DFT results

Al solute atom at the Σ3 (112) symmetric tilt grain boundary about [1-10] in fcc Cu (replacing copper 2.5 Å from the grain-boundary plane, one solute atom for every 0.63 nm²) was studied in r2SCAN meta-GGA (remark: this method missed its lab check), where its dopant or impurity segregation energy, bulk Cu substitutional site as zero (negative if trapped) equals 0.05 eV.